Calculated properties

BHCl₂ adsorbed on the Mo (111) facet / rev-vdW-DF2 (remark: this method missed its lab check on binding energies) / harmonic free energy of adsorption at 10 Pa (200 °C) -1.26 eV / harmonic free energy of adsorption at 10 Pa (300 °C) -1.00 eV / harmonic free energy of adsorption at 10 Pa (400 °C) -0.75 eV
H/Si(100)-(2×1) with H-Si-Si-H dimers, etch step (*Si)2(*SiH)SiF + HF(g) + H2O(g) → (*Si)(*SiH)SiF2 + *SiH + H2O(g) (HF breaking the Si-Si back bond, with H2O as the proton's relay; biaxially strained by +2%), 1.23 nm² slab model / HSE06-D3(BJ)//r2SCAN+rVV10 (remark: r2SCAN+rVV10 missed its lab check on barriers; a higher saddle may lie on the way; the saddle covers only part of the step) / activation barrier (from the adsorbed state) 1.27 eV / transition-state energy (relative to the separated reactants) 0.42 eV / reverse barrier (from the adsorbed products) 1.50 eV
the gas-phase dissociative electron attachment e⁻ + GeMe3(NMe2) → GeMe2(NMe2)⁻ + CH3 / r2SCAN-D4//ωB97X-D3(BJ) (remark: not checked against measurements) / thermochemical threshold energy at 0 K 1.78 eV
Rh (Fm-3m), uniaxial strain εzz, z ⊥ (100), εxx = εyy = εxy = 0 / r²SCAN (remark: run without spin, though a magnetic state lies lower at the highest stress; past the first instability in r2SCAN) / true tensile stress (at 30% tensile strain) 41.5 GPa
free pair of neutral strontium and rhodium atoms, head-on approach along the lowest potential curve found, at the stated c.m. energy / scalar-relativistic ωB97M-V (remark: not checked against measurements) / distance of closest approach (at 1000 eV) 0.665 Å / distance of closest approach (at 3000 eV) 0.4721 Å
the aqueous cleavage of the Si-O bond of Si(NH2)3-OSiH3 (a cluster model of silicon oxynitride) by water (helped by H3PO4), 3 further explicit waters, etchant at 1 mol/L, an alternative to the lowest path found, associative path / r2SCAN-D4/SMD//B3LYP-D4 (remark: this method missed its lab check) / Gibbs energy barrier at 25 °C (largest rise from the reactants or any minimum reached first) 92.8 kJ/mol
a free-standing (100) film of 8 cation layers cut from tetragonal (P42/nmc) ZrO2, indexed on a 3.6 × 3.6 × 5.2 Å cell, at -3% biaxial strain, bare / r2SCAN+rVV10 (remark: this method missed its lab check; the film left that phase as it relaxed, and what it became depends on the search) / change from the bulk in the spacing between cation layers 1 and 2 (counted from the surface, mean of both faces) -9.4 % / change from the bulk in the spacing between cation layers 2 and 3 (counted from the surface, mean of both faces) 9.8 % / change from the bulk in the spacing between cation layers 3 and 4 (counted from the surface, mean of both faces) 9.3 % / change from the bulk in the spacing between cation layers 4 and 5 (counted from the surface, mean of both faces) 6.1 %
abstraction reaction CuCl(g) + SiH₃(g) → Cu(g) + SiH₃Cl(g) / ωB97X-D3(BJ) / Cu-Cl distance (reacting bond in the first reactant) 2.08 Å / Cu-Cl Mayer bond order (reacting bond in the first reactant) 0.94 / Hirshfeld charge on the Cu in the first reactant 0.42 e
free pair of neutral iodine and osmium atoms, lowest-energy state found, ratio of the interatomic potential to the unscreened nuclear repulsion / scalar-relativistic r2SCAN (remark: not checked against measurements) / screening function (0.9 Å apart) 0.00783 / screening function (1 Å apart) 0.00553 / screening function (1.1 Å apart) 0.00392
gaseous RuF(NH2)⁻, quartet, anion of: amidofluororuthenium / ωB97X-D3(BJ) / Ru-F distance 1.975 Å / Ru-N distance 2.003 Å / F-Ru-N angle 178 degrees
near-interfacial V_O in an amorphous HfO₂/InGa₃Zn₂O₈ bilayer, both layers amorphous, 1.0 Å deep in a-HfO₂, measured from interface 1 / HISS (remark: one site in one model; one charge is only metastable; includes a wider rearrangement of the stack; a lower structure may be missing; the same calculation in HSE06 missed its lab check) / transition level above valence band of amorphous InGa3Zn2O8 (+2/+1) 6.10 eV / transition level above valence band of amorphous InGa3Zn2O8 (+2/0) 5.35 eV
amorphous InGaZnO4, O atom (bonded to 1 In and 2 Ga at 1.88 to 2.21 Å), defect-free, quenched sample 1 / r2SCAN with semicore states (remark: such values missed their lab check; a learned potential made the glass) / quadrupole coupling C_Q of ¹⁷O 5.73 MHz
gas-phase reaction AlH2(EtCp) → AlH2 + EtCp / r2SCAN-D4//PBE0-D3(BJ) (remark: not checked against measurements) / reaction enthalpy at 298 K 317.5 kJ/mol
substitutional Cl on the O site in amorphous In-Zn-O (In:Zn = 1:2), relative to half a molecule each of Cl₂ and O₂, electron chemical potential at the CBM, O site with original nearest neighbours Zn at 1.96, 2.03 Å and In at 2.06, 2.46 Å / DD-PBE0 (remark: a learned potential made the glass; not checked against measurements; one site in one model; the ion has left its site, so it's more like an interstitial near a neutral vacancy) / formation energy (charge -1) 1.70 eV
gas-phase ion-pair formation e⁻ + La(vinyl)Cl2 → La(vinyl)Cl⁺ + Cl⁻ + e⁻ / PBE0-D3(BJ)//ωB97X-D3(BJ) (remark: not checked against measurements) / thermochemical threshold energy at 0 K 7.14 eV
gas-phase reaction Hf(NEtMe)4 + HF → HfF(NEtMe)3 + HNEtMe / ωB97M(2)//PBE0-D3(BJ) (remark: not checked against measurements) / reaction enthalpy at 298 K -122.0 kJ/mol
gas-phase dissociation GaMe3(OH2)⁻ (in loosely held pieces) → GaMe3⁻ + H2O / ωB97M-V//ωB97X-D3(BJ) (remark: not checked against measurements; the ion is at best metastable; a dipole-bound anion wouldn't show in this basis) / dissociation energy at 0 K 0.37 eV
bare Ru(0001) surface, reaction HfCp2Cl2 → C10H9Cl2Hf* + H* (by C-H scission; HfCp2Cl2 = dichlorobis(cyclopentadienyl)hafnium) at a full inhibitor layer of (dimethylamino)trimethylsilane (bound by SiMe3(NMe2) → SiC5H14N* + ½ H2; 1.9 per nm²), slab cell with a surface area of 1.57 nm² / r2SCAN+rVV10 (remark: an unconfirmed saddle; the inhibitors move aside, over an unknown barrier) / Bader charge of the reacting Ru atom at the transition state 0.08 e / Bader charge of the reacting C atom at the transition state -0.25 e / Bader charge of the reacting H atom at the transition state -0.01 e
the aqueous cleavage of the Si-O bond of Si(CH3)2(OH)-OH (a cluster model of a low-k organosilicate) by HF, 3 further explicit waters, etchant at 1 mol/L, associative path / DLPNO-CCSD(T)/CBS//B3LYP-D4 plus ωB97M-V/SMD solvation (remark: this method missed its lab check) / Gibbs energy of the reactant complex relative to the separated reactants (25 °C) 24.1 kJ/mol / Gibbs energy of the first transition state relative to the separated reactants (Si-F forms and 3 H transfers, 25 °C) 98.7 kJ/mol / Gibbs energy of the intermediate relative to the separated reactants (adduct, 25 °C) 92.7 kJ/mol / Gibbs energy of the product complex relative to the separated reactants (25 °C) -5.5 kJ/mol
cubic GaAs, vacancy–Si defect pair (V_Ga–Si_Ga), charge -2, atom: Si with 4 As at 2.36 to 2.42 Å, part of the defect / HSE06 ΔSCF on r2SCAN geometries (remark: such values missed their lab check; one k-point can split like atoms by about 0.3 eV; the frozen core may make Si's shifts 10 to 20% too large) / core-level Si 2p binding-energy shift (relative to Si on Ga's site at charge +1) -0.88 eV
free-standing (110)-cut membrane of rutile-structured GeO₂ (P42/mnm) comprising 4 cationic layers, 2×1 cell, with 2 × (O replaced by 2 F) on each face per 36 Å² cell / one-shot HSE06 on r2SCAN+rVV10 orbitals and geometries (remark: this method missed its lab check; the k-mesh can miss a band edge) / ionisation energy (from the bulk band edge, mean of both faces) 10.57 eV
Mn_Al substitution at the Σ3 (112)[1-10] STGB in CsCl-type RuAl, areal solute density 1.15 atoms/nm² / r2SCAN + Landauer transport (remark: this method missed its lab check on pure metals' clean boundaries; what a magnetic solute adds depends strongly on the functional; the functionals differ on the solute's moment; may not be converged) / specific resistance added to the clean boundary's 0.11 fΩ m² / specific resistance 0.765 fΩ m² / mean electron reflection probability 51.0 % / Landauer conductance per area 0.6671 ×10¹⁵ S/m²
the gas-phase ligand exchange Cu(iPr-amd) + SiH3N(CH3)2 → Cu(N(CH3)2) + SiH3N(C(CH3)(NCH(CH3)2))(CH(CH3)2), iPr-amd: N,N'-diisopropylacetamidinate / r2SCAN-D4//ωB97X-D3(BJ) (remark: not checked against measurements) / transition-state enthalpy at 298 K (relative to the separated reactants, singlet path, step 1 of 2) -92.3 kJ/mol
4H-SiC, Co substitutional on Si (Co_Si), 4H polytype, charge 0, spin 1/2, on the hexagonal site of Si, about Cs symmetry, nucleus: Si with 4 C at 1.88 to 1.90 Å, 3.06 Å from the atom with the most spin, mean of 4 alike / DD-PBE0 on HSE06 geometries (remark: may be spin-contaminated; the isotropic part lacks core polarization) / isotropic ²⁹Si hyperfine coupling a -6.73 MHz / axial ²⁹Si hyperfine coupling b (A∥ = a + 2b) -0.52 MHz